DFT-r2SCAN predicts that Au2Er7Po2 (Imm2, #44) (element: F) has a size of the change of volume for each F atom added of 7.2 Å³.